First-principles data

At the r²SCAN level, In6P3As2Sb [P3m1, No. 156] shows a calculated VBM–CBM gap of 0.00 eV.

At the r²SCAN level, Pd8NbTi3 [C2/m, No. 12] shows a calculated VBM–CBM gap of 0.00 eV.

According to HISS, YLiS2 [I-42d, No. 122] has a calculated VBM–CBM gap of 4.35 eV.

According to HSE06, Mg2Cd2Zn2Te5Se [Pm] has a calculated VBM–CBM gap of 1.95 eV.

According to LMBJ, AlBNAs [R3m, No. 160] (ε_biax = -3% in the (11-20) plane) has a calculated VBM–CBM gap of 0.92 eV.

At the PBEsol level, ScPdNi4 [F-43m] (+3% uniaxial strain along [110], other dimensions held) shows a calculated VBM–CBM gap of 0.00 eV.

At the SCAN0 level, La4Ba3O9 [R32, No. 155] shows a calculated VBM–CBM gap of 5.26 eV.

At the PBEsol level, Ni2Ga2Al [P-3m1] (+1% biaxial strain in the (0001) plane, other dimensions held) shows a calculated VBM–CBM gap of 0.00 eV.

At the optB86b-vdW level, AlAsO4 [P3121, No. 152] shows a calculated VBM–CBM gap of 4.35 eV.

According to BEEF-vdW, AlPtSr2 [R3m, No. 160] (+1% uniaxial deformation along [11-20]) has a calculated VBM–CBM gap of 0.00 eV.

At the HSE06 level, WO2 [Fm-3m] (-0.5% biaxial strain in the (001) plane) shows a calculated VBM–CBM gap of 0.00 eV.

According to DD-RSH-CAM, tetragonal CHN (at 1.5 GPa) has a calculated VBM–CBM gap of 10.76 eV.

According to HSE06, HP-clinoenstatite MgSiO3 has a calculated VBM–CBM gap of 6.66 eV. In experiments on MgSiO3 (enstatite, Pbca), the band gap is 8.8 eV (300 K, normal-incidence specular reflectance).

At the PBEsol level, ordered Hf0.5Ti0.5Se2 [Pmn21, No. 31] (keeping the HfTiS4 lattice) shows a calculated VBM–CBM gap of 0.00 eV.

According to optB88-vdW, Sc2SeI4 [I4/mmm, No. 139] has a calculated VBM–CBM gap of 0.00 eV.

At the r²SCAN level, CsVOBrCl3 [P1] (+2% biaxial strain in the (100) plane) shows a calculated VBM–CBM gap of 1.22 eV.

At the HSE06 level, ordered Ga2.5Al0.5NP2 [P3m1, No. 156] (keeping the Ga5AlN2As4 lattice) shows a calculated VBM–CBM gap of 0.00 eV.

According to PBEsol, AgHg2GaS4 [I-42m] (+2% biaxial strain in the (001) plane, other dimensions held) (remark: doubtful: the gap is so narrow that the bands may be crossed or inverted) has a calculated VBM–CBM gap of 0.03 eV.

According to HSEsol, CrV [C2/c, No. 15] has a calculated VBM–CBM gap of 0.00 eV.

At the DD-r²SCANH level, PbIn2CaIBr5 [P1, No. 1] shows a calculated VBM–CBM gap of 4.51 eV.

According to M08-HX, La4Se3SCl4 [Pm, No. 6] (ε_biax = +2.4% in the (001) plane) has a calculated VBM–CBM gap of 4.36 eV.

According to HSE06, PtAl6Si2 [P-62m] has a calculated VBM–CBM gap of 0.00 eV.

At the HSE06 level, Ba2SrCaTe4 [I4/mmm] shows a calculated VBM–CBM gap of 2.36 eV.

At the LDA level, SnCuSr [P63/mmc, No. 194] (keeping the SrCuGe lattice) shows a calculated VBM–CBM gap of 0.00 eV.